DFT results

formula; space group; case; theory; remark; result
D019 Co3W; -; (0001) face; r2SCAN; on (0001), N next to Co and W, H to Co; "dissociation barrier of adsorbed NH3 (r2SCAN) 1.04 eV; TS energy for NH3 bond scission calculated with the r2SCAN meta-GGA -0.05 eV"
YCu6Ga6; Immm; (001) surface; r2SCAN; on the YCu2Ga2 side of (001), nearest to Cu and Y; "dissociation barrier of adsorbed NH3 (r2SCAN) 1.04 eV; TS energy for NH3 bond scission calculated with the r2SCAN meta-GGA -0.07 eV"
Ca4SnGe; P21/m; (100) surface; r2SCAN; on (100), N next to Ca, H to Ca and Ge; "dissociation barrier of adsorbed NH3 (r2SCAN) 0.76 eV; TS energy for NH3 bond scission calculated with the r2SCAN meta-GGA -0.05 eV"
β-thorium diarsenide; -; (001) face; r2SCAN; on (001), N next to Th, H to As and Th; "dissociation barrier of adsorbed NH3 (r2SCAN) 1.49 eV; dissociative adsorption barrier of gas-phase NH3 (r2SCAN) 0.56 eV; TS energy for NH3 bond scission calculated with the r2SCAN meta-GGA 0.56 eV"
Au2Ba4Br; R-3m; (0001) face; r2SCAN; on (0001), N next to Ba, H to Au and Ba; "dissociation barrier of adsorbed NH3 (r2SCAN) 1.07 eV; dissociative adsorption barrier of gas-phase NH3 (r2SCAN) 0.52 eV; r2SCAN dissociative adsorption energy of NH3 (adjacent fragments) -1.29 eV; TS energy for NH3 bond scission calculated with the r2SCAN meta-GGA 0.52 eV"
TiHf5C6; P-3m1; (01-14) face; r2SCAN; on (01−14), N next to Hf, H to C and Hf; "dissociation barrier of adsorbed NH3 (r2SCAN) 0.91 eV; TS energy for NH3 bond scission calculated with the r2SCAN meta-GGA -0.04 eV"
NiSc6S5; C2/m; (10-1) surface; r2SCAN; on (10−1), N next to Ni and Sc, H to Ni; "dissociation barrier of adsorbed NH3 (r2SCAN) 0.64 eV; TS energy for NH3 bond scission calculated with the r2SCAN meta-GGA -0.33 eV"
Sn2La4NF; Pmn21; (120) face; r2SCAN; on (120), N next to La, H to La and N; "dissociation barrier of adsorbed NH3 (r2SCAN) 0.63 eV; TS energy for NH3 bond scission calculated with the r2SCAN meta-GGA -0.32 eV"
CuBaN; C2/c; (001) face; r2SCAN; on the second side of (001), nearest to N; "dissociation barrier of adsorbed NH3 (r2SCAN) 0.27 eV; TS energy for NH3 bond scission calculated with the r2SCAN meta-GGA -0.46 eV"
Mg2Y2Si2Te; R3m; (11-20) face; r2SCAN; on (11−20), N next to Y, H to Si and Y; "dissociation barrier of adsorbed NH3 (r2SCAN) 1.05 eV; TS energy for NH3 bond scission calculated with the r2SCAN meta-GGA -0.26 eV"
Li4CaO; I4/mmm; (001) surface; r2SCAN; on the CaO side of (001), N next to Ca, H to Ca and O; "dissociation barrier of adsorbed NH3 (r2SCAN) 0.38 eV; TS energy for NH3 bond scission calculated with the r2SCAN meta-GGA -0.13 eV"
Th3Ni3Sb4; I-43d; (110) surface; r2SCAN; on (110), nearest to Ni and Th; "dissociation barrier of adsorbed NH3 (r2SCAN) 0.82 eV; TS energy for NH3 bond scission calculated with the r2SCAN meta-GGA -0.37 eV"